Crystal & Space group & System & Method & Remark & Result \\
\hline
bare Si(100), with buckled dimers (p(2×2)) & - & one impact of a neutral 75 eV Ar atom, incident along the normal, aimed at a point 0.1 Å from the highest Si atom, on a line that passes 0.10 Å from Si at the top and 1.82 Å from Si 1.4 Å below the top, slab at 0 K & r²SCAN molecular dynamics & one trajectory, not a mean & residual kinetic energy of the retained atoms when the run ends at 456 fs 6.59 eV; potential-energy increase ΔE_p in the final frame, at 456 fs 16.31 eV; time-integrated power lost through damping to the surrounding solid at the end of the 456 fs trajectory 50.53 eV \\
Ir_3/Si0.5Ge0.5(100)-(2×1) with each surface dimer atom capped by one H & - & lowest-energy isomer located, incl. any surface reaction & r²SCAN+rVV10 & may include a change of the surface itself; it reacts with the surface, and a lower structure may well be missing & shortest Ir-Ir distance in the cluster 3.03 angstrom; shortest interatomic distance to H in the surface 1.59 angstrom; Bader net charge on the supported cluster (positive = electron-deficient) -3.22 e; net Hirshfeld spin moment of the cluster 0.3 μ_B; E_adh (vs. isolated cluster at its as-adsorbed geometry, positive if bound) 16.73 eV \\
TiN & Fm-3m & in tension along [210], other stresses relaxed & DFT-r2SCAN & - & volume strain ε_V in tension at ε = 1% 0.6 %; volume strain ε_V in tension at ε = 2.5% 1.5 %; volume strain ε_V in tension at ε = 5% 2.9 %; volume strain ε_V in tension at ε = 7.5% 4.4 %; volume strain ε_V in tension at ε = 10% 5.9 % \\
near-interface Si dangling-bond defect backed by one Si and two O in SiO2 on Si(111) & - & 1.4 Å into the amorphous SiO2 from interface 1, total charge +1, reaction: Si-H + H on an anion → bare Si + H2 & HISS & one path at one site in one model; the same calculation in HSE06 missed its lab check & E_TS − [E(DB⁰) + E(H2, gas) + E(h⁺ at Si VBM)] -0.29 eV; energy of the reaction end point, taking the isolated charge-neutral dangling bond plus H2(g) plus a hole at the silicon VBM as zero -0.92 eV \\